1. gaseous BF2I, name: difluoroiodoborane: ωB97X-D3(BJ) harmonic frequency 1 of 6 (lowest to highest) 259 cm-1, harmonic frequency 2 of 6 (lowest to highest) 310 cm-1, harmonic frequency 3 of 6 (lowest to highest) 536 cm-1, harmonic frequency 4 of 6 (lowest to highest) 605 cm-1, harmonic frequency 5 of 6 (lowest to highest) 1206 cm-1, harmonic frequency 6 of 6 (lowest to highest) 1433 cm-1
2. the gas-phase ion-pair formation e⁻ + GaCl(OH2) → GaCl⁻ + H2O⁺ + e⁻: B2GP-PLYP-D3(BJ)//ωB97X-D3(BJ) (remark: not checked against measurements) reaction threshold energy from thermochemistry at 0 K 12.60 eV
3. cubic BAs (space group F-43m, #216), Si_B, charge +1, atom: As with 3 B at 2.06 Å and 1 Si at 2.28 Å, 2.3 Å from the defect: PBEsol ΔSCF on r2SCAN geometries (remark: such values missed their lab check) As 3d BE shift vs. pristine crystal 0.58 eV
4. bare Pt(111) surface, C atom (in C9H9O3Ru; bonded to 3 H and C) of the adsorbed product of the step Ru(dmbd)(CO)3 → C9H9O3Ru* + H* (Ru(dmbd)(CO)3 dissociates at a C-H bond of one of the diene's methyls; dmbd = 2,3-dimethylbutadiene), coverage 0.94 per nm²: r2SCAN ΔSCF on r2SCAN+rVV10 geometries (remark: its lab check passed, but had no case like this; the program warned about the relaxation's electronic state; the product may have lower forms) Fermi-referenced C 1s XPS binding energy calibrated to a single measured peak 284.02 eV
5. Li2Sb (space group P-62c), r2SCAN structure: HSE06 (remark: this method found a gap on its coarse mesh, which may be false) ρλ along the a axis at constant λ 332 ×10⁻¹⁶ Ω m², ρλ along the c axis at constant λ 21.8 ×10⁻¹⁶ Ω m², resistivity-mean free path product ρλ in the constant-λ approximation (from the orientationally averaged conductivity) 57.8 ×10⁻¹⁶ Ω m²
6. reactant complex of the gas-phase reaction HfCpCl3 + SiF(OH)(OSiH3)2 → Hf(OSiF(OSiH3)2)Cl3 + CpH, singlet; second reactant: a molecular model of a silanol beside a fluoride; surface modeled: silica: ωB97X-D3(BJ) H–C distance (bond formed in the reaction) 3.41 Å, H–C Mayer BO (bond made in the reaction) 0.00
7. an O vacancy near the interface of amorphous Al2O3 on amorphous SiO2, 1.2 Å into the amorphous Al2O3 from interface 1: TASK (remark: one site in one model; a metastable level in HSE06; a nearby site is lower; a lower state of another sort isn't counted; includes a wider rearrangement of the stack; a lower structure may be missing; the same calculation in HSE06 missed its lab check) (+2/+1) charge transition level above the VBM of amorphous Al2O3 4.13 eV
8. NF3 adsorbed on bare α-quartz SiO2(0001), closed by siloxane bridges, coverage 0.70 per nm², intact: rev-vdW-DF2//r2SCAN+rVV10 (remark: not checked against measurements) electronic adsorption energy ΔE_ads, exothermic negative -0.14 eV
9. Zr + Rh system (two neutral atoms in free space), lowest electronic state found: scalar-relativistic r2SCAN energy separation of the two lowest-lying electronic configurations found at an internuclear distance of 0.3 Å 0.58 eV, energy separation of the two lowest-lying electronic configurations found at an internuclear distance of 0.35 Å 0.17 eV, energy separation of the two lowest-lying electronic configurations found at an internuclear distance of 0.4 Å 0.26 eV, energy separation of the two lowest-lying electronic configurations found at an internuclear distance of 0.45 Å 0.25 eV, energy separation of the two lowest-lying electronic configurations found at an internuclear distance of 0.5 Å 0.24 eV, energy separation of the two lowest-lying electronic configurations found at an internuclear distance of 0.6 Å 0.74 eV
10. monoclinic ZrO2, V_O, charge -1, spin 1/2, on the O site with 4 Zr at a mean 2.21 Å, about C1 symmetry, nucleus: Zr with 6 O at 2.10 to 2.29 Å, with the most spin: PBEsol on HSE06 geometries ∫(ρ↑ − ρ↓) dV over the atom's Voronoi cell 0.240 electrons
11. dissociative (e,2e) reaction of gas-phase SeH(CF3) leading to neutral Se(CF3) and the H⁺ ion: r2SCAN-D4//ωB97X-D3(BJ) (remark: not checked against measurements) reaction threshold energy from thermochemistry at 0 K 16.87 eV
12. pristine Mo(110), reaction MoOCl4 → MoOCl4* (between the inhibitors) at a full inhibitor layer of butanethiol (bound by BuSH → C4H9S* + ½ H2; 5.9 per nm²), 1.54 nm² cell: r2SCAN+rVV10 (remark: not checked against measurements; the inhibitors move aside, over an unknown barrier) ΔE_r for forming the adsorbed products from the non-interacting reactants -2.21 eV
13. Ti + Cr system (two neutral atoms in free space), lowest electronic state found, relative to the separate atoms: scalar-relativistic PBE0 (remark: not checked against measurements) interatomic potential at 1.8 Å -0.055 eV
14. pristine Cu(111), inhibitor layer of butylamine (bound by BuNH2 → C4H10N* + ½ H2), 1.48 nm² cell: rev-vdW-DF2//r2SCAN+rVV10 (remark: r2SCAN+rVV10 missed its lab check on layers' densities and losses; the full layer is unfavourable at 200 °C and 100 Pa) saturation coverage, until sites run out or further molecules gain over 0.5 eV less than the first 6.1 molecules per nm²
15. unsupported 8-cation-layer HfO2 (112) slab cleaved from the tetragonal P42/nmc phase, indexed on a 3.6 × 3.6 × 5.2 Å cell, at +1.5% biaxial strain, bare: r2SCAN+rVV10 (remark: not checked against measurements; it may have no barrier to the lower form; only metastable) average nearest-neighbour bond length in cation plane 7 starting from the higher-vacuum-level face 2.183 Å, average nearest-neighbour bond length in cation plane 8 starting from the higher-vacuum-level face 2.024 Å
16. gas-phase reaction Al(iPr-amd)(C2H5)2 → AlH(iPr-amd)(C2H5) + C2H4, iPr-amd: N,N'-diisopropylacetamidinate: transition-state theory on CCSD(T)//PBE0-D3(BJ) with Lindemann falloff (remark: the same calculation in ωB97M-V missed its lab check on main-group rates) log10 of the first-order rate constant in s⁻¹ at 300 °C under 100 Pa of N2 -7.2
17. amorphous InGaZnO4 of low density (5.24 g/cm³), Ga atom (bonded to 4 O; 3.56 Å from the defect) at an O vacancy holding one H (charge +1; as H on metal; the missing O was bonded to 2 Ga and 1 Zn; nearest metals Ga at 1.8 Å, Ga at 1.9 Å, Zn at 2.6 Å, Zn at 3.0 Å and Zn at 3.2 Å): r2SCAN (remark: such values missed their lab check; a learned potential made the glass) ⁷¹Ga NMR quadrupolar coupling parameter C_Q 21.4 MHz, quadrupolar asymmetry parameter η_Q 0.63
18. dissociative electron attachment to gas-phase RhClBr yielding RhBr⁻ + Cl: CCSD(T)//ωB97X-D3(BJ) (remark: not checked against measurements; spin-contaminated) reaction threshold energy from thermochemistry at 0 K 1.44 eV
19. alpha-Al2O3, V_O–Cl_O, charge 0, spin 1/2, about C1 symmetry, nucleus: Al with 2 O at 1.85 to 1.93 Å and 1 Cl at 2.27 Å, with the most spin: HSE06 (remark: the isotropic part lacks core polarization) principal ²⁷Al hyperfine coupling of smallest magnitude -22.3 MHz, intermediate-magnitude principal value of the ²⁷Al hyperfine tensor -31.4 MHz, principal ²⁷Al hyperfine coupling of largest magnitude 102 MHz
20. amorphous Si3N4 with NH2 and NH surface densities of 4.3 and 4.3 nm⁻², respectively, surface N atom (bonded to H and Si, and to Ta of the adsorbate; 1.1 Å below the adsorbate-free surface's top heavy atom) beside intact adsorbed TaCl5, coverage 0.86 per nm²: r2SCAN+rVV10 (remark: one small patch, and a learned potential made the glass; the surface is metastable, as it has a lower form; a bond of the surface opens) N–H bond length 1.02 Å, N–Si bond length 1.73 Å, N–Ta bond length to the adsorbate 2.02 Å
21. the gas-phase dissociative electron attachment e⁻ + AsF2Cl → AsF2 + Cl⁻: PBE0-D3(BJ)//ωB97X-D3(BJ) (remark: not checked against measurements) reaction threshold energy from thermochemistry at 0 K -0.05 eV
22. a-InGaZnO (In:Ga:Zn = 1:2:1), Ga atom (with a share of the trapped electrons; neighbours O at 1.85, 1.87 and 1.95 Å; nearest metal In at 2.56 Å; 1.63 Å from the defect) at an O vacancy (charge 0; the missing O was bonded to 1 In, 2 Ga and 1 Zn; nearest metals Ga at 1.6 Å, In at 1.7 Å, Ga at 2.1 Å, Zn at 2.5 Å and Zn at 3.6 Å): r2SCAN (remark: such values missed their lab check; a learned potential made the glass) ⁷¹Ga NMR quadrupolar coupling parameter C_Q 25.8 MHz, quadrupolar asymmetry parameter η_Q 0.54
23. pristine W(110), reaction Zr(NMe2)4 → C8H23N4Zr* + H* (by C-H scission; Zr(NMe2)4 = tetrakis(dimethylamido)zirconium) at a full inhibitor layer of aniline (bound by aniline → C6H6N* + ½ H2; 2.0 per nm²), less one molecule per cell,, 1.48 nm² cell: rev-vdW-DF2//r2SCAN+rVV10 (remark: not checked against measurements; from a constrained structure, not a true saddle) transition-state energy referenced to the reactants at infinite separation -1.98 eV, activation barrier relative to the adsorbed state 0.23 eV, ΔE‡ shift of the TS level by the inhibitor (inhibited − uninhibited, best site on each) 1.23 eV
24. aqueous Si-Ge scission with HF as the etching species (SiH(OH)2-GeH3 cluster for SiGe), 3 further explicit waters, etchant at 1 mol/L, associative path: DLPNO-CCSD(T)/CBS//B3LYP-D4 plus ωB97M-V/SMD solvation (remark: this method missed its lab check) G(reactant complex) − G(separated reactants) at 25 °C 22.2 kJ mol⁻¹, Gibbs energy change at 25 °C on going from the separated reactants to transition state 1 (Si-F formation accompanied by 2 H transfers) 65.8 kJ mol⁻¹, ΔG(INT1, adduct) at 25 °C relative to separated reactants 57.1 kJ mol⁻¹, G_rel(TS2) at 25 °C (Si–Ge bond rupture, isolated reactants = 0) 61.7 kJ mol⁻¹, G(INT2) − G(separated reactants) at 25 °C (bond broken, new group on the center) 35.9 kJ mol⁻¹, product-complex free energy at 25 °C, referenced to the free reactants -103.7 kJ mol⁻¹